CaV(CO3)2 (space group R-3) (at 300 K) was studied in r²SCAN+U, where its 50% quantile of the κL-weighted phonon frequency distribution for a 100 nm grain size equals 103 cm-1 and its 90% quantile of the κL-weighted phonon frequency distribution for a 100 nm grain size equals 224 cm-1. Conduction electrons in tetragonal WCu2Se4 (space group P-42m) was studied in r²SCAN with spin–orbit coupling (remark: The undoped crystal's own electrons and holes change the coefficient by 10 μV/K or more up to 10¹⁸ per cm³ at 900 K, and the second set's often at heavier doping and lower temperature too. Those values hang on the gap, and on giving electrons and holes the same relaxation time. r2SCAN usually makes a gap too narrow. HSE06 gives these bands a gap of 1.59 eV), where its thermoelectric power (TEP) at 900 K with doping of 1e+18 per cubic centimetre equals -489 uV/K, its thermoelectric power (TEP) at 900 K with doping of 1e+19 per cubic centimetre equals -500 uV/K, its thermoelectric power (TEP) at 900 K with doping of 1e+20 per cubic centimetre equals -307 uV/K and its thermoelectric power (TEP) at 900 K with doping of 1e+21 per cubic centimetre equals -128 uV/K. Within r²SCAN+rVV10, orthorhombic ZrMnBa2Se5 (space group Cmc2_1) (T = 300 K) is found to have a κL along a of 2.0 W/mK, a phonon thermal conductivity along b of 0.80 W/mK and a κL along c of 0.94 W/mK. Within HSE06 with spin–orbit coupling, electrons in Cs2Se3 (space group Cmc21) is found to have a thermoelectric power (TEP) at 600 K with doping of 1e+18 per cubic centimetre of -550 uV/K, a thermoelectric power (TEP) at 600 K with doping of 1e+19 per cubic centimetre of -353 uV/K, a thermoelectric power (TEP) at 600 K with doping of 1e+20 per cubic centimetre of -169 uV/K and a thermoelectric power (TEP) at 600 K with doping of 1e+21 per cubic centimetre of -38 uV/K. xenotime HoPO4 was studied in r2SCAN meta-GGA, where its average Ho vibrational frequency ωav equals 148 cm-1, its average P vibrational frequency ωav equals 655 cm-1 and its average O vibrational frequency ωav equals 521 cm-1. rhombohedral GaRu4Zr2Sc (space group R-3m) was studied in r2SCAN meta-GGA, where its superconducting transition temperature for μ* = 0.10 equals 0.00 K and its superconducting transition temperature for μ* = 0.16 equals 0.00 K. Within r2SCAN meta-GGA, B2 NiMn (T = 600 K) is found to have an ω at 50% κph accumulation of 154 cm-1 and an ω at 90% κph accumulation of 223 cm-1. Within r2SCAN meta-GGA, trigonal VRuSrO6 (space group P3) is found to have a phonon free energy Fph(50 K) of 68 meV/atom, a phonon free energy Fph(100 K) of 66 meV/atom, a phonon free energy Fph(200 K) of 56 meV/atom, a phonon free energy Fph(298 K) of 39 meV/atom, a phonon free energy Fph(600 K) of -48 meV/atom and a phonon free energy Fph(1000 K) of -219 meV/atom. Within r2SCAN meta-GGA, monoclinic Cd2MgO3 (space group Cc) (T = 300 K) is found to have a median phonon MFP for thermal transport of 71 nm, a median speed of heat-carrying phonons of 2.4 km s⁻¹ and a median lifetime of the phonons responsible for heat conduction of 28 ps. tetragonal SnCrAsO6 (space group P4_2nm) was studied in r²SCAN+U and HSE06, where its wavenumber of the highest-lying longitudinal polar phonon equals 800 cm-1. Within r²SCAN with spin–orbit coupling, p-type carriers in monoclinic Y13La3O24 (space group C2) is found to have a thermoelectric power (TEP) at 600 K with doping of 1e+18 per cubic centimetre of 727 uV/K, a thermoelectric power (TEP) at 600 K with doping of 1e+19 per cubic centimetre of 528 uV/K, a thermoelectric power (TEP) at 600 K with doping of 1e+20 per cubic centimetre of 330 uV/K and a thermoelectric power (TEP) at 600 K with doping of 1e+21 per cubic centimetre of 132 uV/K. Within HSE06 with spin–orbit coupling, conduction electrons in trigonal AlYbLiF6 (space group P-31c) is found to have a thermoelectric power (TEP) at 900 K with doping of 1e+18 per cubic centimetre of -562 uV/K, a thermoelectric power (TEP) at 900 K with doping of 1e+19 per cubic centimetre of -365 uV/K and a thermoelectric power (TEP) at 900 K with doping of 1e+20 per cubic centimetre of -180 uV/K. Conduction electrons in hexagonal Ba2Ge5Si3O18 (space group P-6) was studied in HSE06 with spin–orbit coupling, where its thermoelectric power (TEP) at room temperature with doping of 1e+18 per cubic centimetre equals -398 uV/K, its thermoelectric power (TEP) at room temperature with doping of 1e+19 per cubic centimetre equals -208 uV/K and its thermoelectric power (TEP) at room temperature with doping of 1e+20 per cubic centimetre equals -66 uV/K. Within r2SCAN meta-GGA, Ag2BiZnF8 (space group P2/m) (remark: has imaginary modes) is found to have a lowest phonon frequency ω_min (imaginary shown as negative) of -77 cm-1. Within r²SCAN with spin–orbit coupling, p-type carriers in monoclinic Al2GaSb3 (space group Cc) (remark: The undoped crystal's own electrons and holes change the coefficient by 10 μV/K or more up to 10¹⁸ per cm³ at 900 K, and the second set's often at heavier doping and lower temperature too. Those values hang on the gap, and on giving electrons and holes the same relaxation time. r2SCAN usually makes a gap too narrow. HSE06 gives these bands a gap of 1.35 eV) is found to have a thermoelectric power (TEP) at room temperature with doping of 1e+18 per cubic centimetre of 418 uV/K, a thermoelectric power (TEP) at room temperature with doping of 1e+19 per cubic centimetre of 227 uV/K, a thermoelectric power (TEP) at room temperature with doping of 1e+20 per cubic centimetre of 81 uV/K and a thermoelectric power (TEP) at room temperature with doping of 1e+21 per cubic centimetre of 28 uV/K. Within r²SCAN with spin–orbit coupling, conduction electrons in tetragonal AlBaGeF (space group P4/nmm) (remark: The undoped crystal's own electrons and holes change the coefficient by 10 μV/K or more up to 10²⁰ per cm³ at 300 K, up to 10²⁰ at 600 K and up to 10²⁰ at 900 K, and the second set's often at heavier doping and lower temperature too. Those values, of which some even have their sign reversed, hang on the overlap, and on giving electrons and holes the same relaxation time. r2SCAN can close a real gap. HSE06 gives these bands no gap) is found to have a thermoelectric power (TEP) at room temperature with doping of 1e+18 per cubic centimetre of 19 uV/K, a thermoelectric power (TEP) at room temperature with doping of 1e+19 per cubic centimetre of 18 uV/K, a thermoelectric power (TEP) at room temperature with doping of 1e+20 per cubic centimetre of 10 uV/K and a thermoelectric power (TEP) at room temperature with doping of 1e+21 per cubic centimetre of -19 uV/K. Within r²SCAN with spin–orbit coupling, p-type carriers in triclinic Na4SiO4 (space group P-1) (remark: The holes are so heavy that they may hop rather than move in bands, which the calculation assumes) is found to have a peak thermoelectric power factor per relaxation time at room temperature of 5.5 ×10¹⁰ W/(m K² s), a peak thermoelectric power factor per relaxation time at 600 K of 6.9 ×10¹⁰ W/(m K² s) and a peak thermoelectric power factor per relaxation time at 900 K of 6.8 ×10¹⁰ W/(m K² s). Within r2SCAN meta-GGA, Fe2VAl (space group Fm-3m) is found to have an average phonon frequency of 290 cm-1, a Debye temp. (from avg. phonon frequency) of 557 K, a max. phononic bandgap width of 42 cm-1, a vibrational energy at 0 K of 54.0 meV/atom and a heat capacity per unit mass at constant volume and 298 K of 0.445 J/g·K. monoclinic GaCa2GeN (space group P2_1/m) was studied in r2SCAN meta-GGA, where its volume equals 20.2 A^3/atom. eta′-Sn5Cu6 was studied in r2SCAN meta-GGA, where its E_form equals 0.02 eV atom⁻¹. When it is measured, the formation enthalpy is -77.4 kJ/mol (η', 298 K). FeInF6 (space group P-31c) was studied in r²SCAN+U, where its phonon free energy Fph(50 K) equals 52 meV/atom, its phonon free energy Fph(100 K) equals 50 meV/atom, its phonon free energy Fph(200 K) equals 38 meV/atom, its phonon free energy Fph(298 K) equals 17 meV/atom, its phonon free energy Fph(600 K) equals -85 meV/atom and its phonon free energy Fph(1000 K) equals -279 meV/atom. Within r²SCAN+rVV10, triclinic SnS (space group P-1) is found to have an ω_max of 294 cm-1, a highest zone-centre LO frequency of 292 cm-1, an average phonon frequency of 144 cm-1, a Debye temp. (from avg. phonon frequency) of 276 K, a max. phononic bandgap width of 0 cm-1 and a vibrational energy at 0 K of 26.7 meV/atom. In the lab, SnS (phase not stated) shows a Debye temperature of 270 K (80 K). Within HSE06 hybrid DFT, triclinic Ti3TeO8 (space group P1) is found to have an ε∞ of 3.32, an index of refraction of 1.82, a Δn of 0.206, a sub-gap reflectivity R of 0.085 and a high-frequency polarizability α∞ of 22.7 Å³ per formula unit. P-type carriers in alpha-TeO2 was studied in HSE06 with spin–orbit coupling, where its thermoelectric power (TEP) at 900 K with doping of 1e+18 per cubic centimetre equals 823 uV/K, its thermoelectric power (TEP) at 900 K with doping of 1e+19 per cubic centimetre equals 625 uV/K, its thermoelectric power (TEP) at 900 K with doping of 1e+20 per cubic centimetre equals 426 uV/K and its thermoelectric power (TEP) at 900 K with doping of 1e+21 per cubic centimetre equals 229 uV/K. Electrons in Ag3(SeO4)F (space group P-43m) was studied in HSE06 with spin–orbit coupling, where its thermoelectric power (TEP) at 600 K with doping of 1e+18 per cubic centimetre equals -455 uV/K, its thermoelectric power (TEP) at 600 K with doping of 1e+19 per cubic centimetre equals -261 uV/K and its thermoelectric power (TEP) at 600 K with doping of 1e+20 per cubic centimetre equals -98 uV/K. Within r²SCAN+U, trigonal RhMnTeO6 (space group P-31c) (T = 600 K) (remark: metallic, and in good metals electrons carry most of the heat; the lattice part leaves out scattering by electrons, so may be too high) is found to have a lattice component of thermal conductivity (κl) of 4.8 W/mK, a κ_lat without phonon-isotope scattering of 4.8 W/mK, a lattice thermal conductivity at a grain size of 100 nm of 3.8 W/mK, a phonon thermal diffusivity of 1.4 mm²/s, an isochoric heat capacity per unit volume of 3.37 MJ/(m³ K) and a heat-capacity-weighted anharmonic linewidth (% of frequency) of 2.8. monoclinic KNO2 (space group P2_1/c) was studied in r2SCAN meta-GGA (remark: without LO-TO splitting), where its ω_max(Γ) equals 1358 cm-1. Within r²SCAN+rVV10 and r²SCAN, hexagonal GeI2 (space group P6_3mc) is found to have a main Raman peak position of 105 cm-1, a percentage of the total Raman spectral area in the strongest line of 86, a Raman scattering efficiency S of the strongest mode of 3200 ×10⁻⁹ per cm per sr, a sum of the scattering efficiencies of all Raman lines of 3700 ×10⁻⁹ per cm per sr and a mean ε∞ of 7.26. Bi2ZnO4 (space group C2/m) was studied in r²SCAN+rVV10 and r²SCAN, where its mean energy of the longitudinal polar phonons equals 44 meV. arsenopyrite-type RuSbS was studied in HSE06 with spin–orbit coupling, where its Seebeck coefficient S (undoped, DOS scattering, 900 K) equals 685 uV/K. Cu2BeSnSe4 (space group I-4) (at 300 K) was studied in r2SCAN meta-GGA, where its lattice component of thermal conductivity (κl) equals 6.2 W/mK, its κ_lat without phonon-isotope scattering equals 6.3 W/mK, its lattice thermal conductivity at a grain size of 100 nm equals 2.8 W/mK, its phonon thermal diffusivity equals 3.5 mm²/s, its isochoric heat capacity per unit volume equals 1.77 MJ/(m³ K) and its heat-capacity-weighted anharmonic linewidth (% of frequency) equals 1.9. Within r2SCAN meta-GGA, cubic In2CaO4 (space group Fd-3m) is found to have a (∂Eg/∂T)_V at room temperature of -0.55 meV/K, a zero-point vibrational correction to the bandgap without lattice expansion of -357 meV and a fixed-lattice el-ph ΔEg(300 K) including ZPR of -441 meV.